First-principles data

Formula & Space group & System & Theory & Remark & Result \\
\hline
Nb2CrSe4 & C2/m & -1% uniaxial strain along [100] & DFT (PBEsol) & doubtful & longest Nb–X distance (X = first-shell neighbor) 2.904 Å; average strain perpendicular to the loading direction 0.268 % \\
Ta7NbC8 & C2/m & +2% biaxial strain in the (001) plane & DFT (PBE) & - & longest Nb–X distance (X = first-shell neighbor) 2.278 Å; strain perpendicular to the (001) plane -1.290 % \\
HfZrTa$_{3}$NbC$_{6}$ & No. 8 & +1.5% strain applied along the [001] axis & DFT (r2SCAN) & - & longest Nb–X distance (X = first-shell neighbor) 2.308 Å; average strain perpendicular to the loading direction -0.318 % \\
TiNb$_{5}$C$_{3}$N$_{3}$ & No. 8 & (010) biaxial strain, ε = -0.8% & DFT (PBE) & - & longest Nb–X distance (X = first-shell neighbor) 2.273 Å; strain perpendicular to the (010) plane 0.527 % \\
NbWGe2Si2 & Cm & -2% biaxial strain in the (001) plane & DFT (PBEsol) & - & longest Nb–X distance (X = first-shell neighbor) 2.718 Å; strain perpendicular to the (001) plane 1.419 % \\
TaNbP2 & Imm2 & +0.5% biaxial strain in the (010) plane & DFT (LDA) & - & longest Nb–X distance (X = first-shell neighbor) 2.516 Å; strain perpendicular to the (010) plane -0.407 % \\
ScGe$_{2}$NbO$_{6}$ & No. 38 & (001) biaxial strain, ε = -2% & DFT (PBE) & - & longest Nb–X distance (X = first-shell neighbor) 1.988 Å; strain perpendicular to the (001) plane 2.421 % \\
Pb$_{2}$SbNbO$_{6}$ & No. 38 & (001) biaxial strain, ε = -1.2% & DFT (PBEsol) & - & longest Nb–X distance (X = first-shell neighbor) 1.909 Å; strain perpendicular to the (001) plane 4.980 % \\
Nb4AsP3 & C2 & -2% biaxial strain in the (001) plane & DFT (LDA) & - & longest Nb–X distance (X = first-shell neighbor) 2.557 Å; strain perpendicular to the (001) plane 0.851 % \\
NbMoSe$_{4}$ & No. 8 & -1.5% strain applied along the [100] axis & r2SCAN+D3(BJ) & - & longest Nb–X distance (X = first-shell neighbor) 2.587 Å; average strain perpendicular to the loading direction 0.138 % \\
Cs2TaNbO6 & Pmm2 & -1.2% biaxial strain in the (001) plane & DFT (r2SCAN) & - & longest Nb–X distance (X = first-shell neighbor) 1.972 Å; strain perpendicular to the (001) plane 1.707 % \\
Nb$_{3}$Mo$_{3}$PtAl & No. 25 & - & DFT (PBEsol) & - & longest Nb–X distance (X = first-shell neighbor) 3.105 Å \\
TaNbO$_{4}$ & No. 14 & (100) biaxial strain, ε = +3.6% & DFT (r2SCAN) & - & longest Nb–X distance (X = first-shell neighbor) 2.128 Å; strain perpendicular to the (100) plane -3.316 % \\
Ti$_{2}$NbMoS$_{8}$ & No. 12 & (100) biaxial strain, ε = -1% & DFT (PBEsol) & - & longest Nb–X distance (X = first-shell neighbor) 2.446 Å; strain perpendicular to the (100) plane 0.827 % \\
Ti$_{2}$TaNbN$_{4}$ & No. 10 & at 4 GPa & DFT (PBE) & - & longest Nb–X distance (X = first-shell neighbor) 2.202 Å; relative volume change -1.306 % \\
TaNb$_{2}$Ru$_{9}$ & No. 65 & (100) biaxial strain, ε = +1.6% & DFT (r2SCAN) & - & longest Nb–X distance (X = first-shell neighbor) 2.785 Å; strain perpendicular to the (100) plane -1.105 % \\
Nb$_{5}$MoN$_{6}$ & No. 38 & +1% strain applied along the [010] axis & DFT (PBE) & - & longest Nb–X distance (X = first-shell neighbor) 2.237 Å; average strain perpendicular to the loading direction -0.244 % \\
Ti2Nb2CN3 & Pmmm & -1% biaxial strain in the (100) plane & DFT (PBEsol) & - & longest Nb–X distance (X = first-shell neighbor) 2.189 Å; strain perpendicular to the (100) plane 0.687 % \\
NbTi$_{3}$Si$_{4}$ & No. 47 & - & DFT (PBEsol) & - & longest Nb–X distance (X = first-shell neighbor) 2.877 Å \\
YNbO$_{4}$ & No. 65 & - & DFT (r2SCAN) & - & longest Nb–X distance (X = first-shell neighbor) 2.053 Å \\
NbMo$_{3}$S$_{8}$ & No. 44 & (010) biaxial strain, ε = +0.8% & PBE+D3(BJ) & - & longest Nb–X distance (X = first-shell neighbor) 2.451 Å; strain perpendicular to the (010) plane -0.222 % \\
TiNbSi2 & Pmmm & +3% uniaxial strain along [010] & DFT (LDA) & - & longest Nb–X distance (X = first-shell neighbor) 2.916 Å; average strain perpendicular to the loading direction -1.408 % \\
ScNb$_{3}$ & No. 10 & -2% strain applied along the [100] axis & DFT (PBEsol) & - & longest Nb–X distance (X = first-shell neighbor) 3.538 Å; average strain perpendicular to the loading direction 0.775 % \\
Nb$_{2}$MoSi$_{6}$ & No. 21 & (001) biaxial strain, ε = -0.75% & DFT (r2SCAN) & - & longest Nb–X distance (X = first-shell neighbor) 2.769 Å; strain perpendicular to the (001) plane 0.359 % \\
Ta$_{2}$NbWO$_{8}$ & No. 12 & (001) biaxial strain, ε = -2.4% & DFT (PBE) & - & longest Nb–X distance (X = first-shell neighbor) 2.091 Å; strain perpendicular to the (001) plane 2.708 % \\
ScNbH$_{2}$ & No. 47 & +2.4% strain applied along the [100] axis & DFT (PBE) & - & longest Nb–X distance (X = first-shell neighbor) 1.937 Å; average strain perpendicular to the loading direction -0.517 % \\
NbW3Se8 & Pmm2 & +1.2% uniaxial strain along [100] & PBE+D3(BJ) & - & longest Nb–X distance (X = first-shell neighbor) 2.581 Å; average strain perpendicular to the loading direction -0.207 % \\
WNbVSi$_{6}$ & No. 3 & -1.6% strain applied along the [001] axis & DFT (PBE) & - & longest Nb–X distance (X = first-shell neighbor) 2.709 Å; average strain perpendicular to the loading direction 0.283 % \\
Nb3MoO8 & Cmmm & - & DFT (r2SCAN) & - & longest Nb–X distance (X = first-shell neighbor) 2.115 Å \\
NbMoSn2S8 & Pmm2 & +0.75% biaxial strain in the (010) plane & PBE+D3(BJ) & - & longest Nb–X distance (X = first-shell neighbor) 2.477 Å; strain perpendicular to the (010) plane -0.535 % \\
TaNb$_{3}$C$_{4}$ & No. 25 & (100) biaxial strain, ε = +2.4% & DFT (PBEsol) & - & longest Nb–X distance (X = first-shell neighbor) 2.373 Å; strain perpendicular to the (100) plane -1.383 % \\
Ti$_{2}$NbVO$_{8}$ & No. 47 & - & DFT (PBE) & - & longest Nb–X distance (X = first-shell neighbor) 2.011 Å \\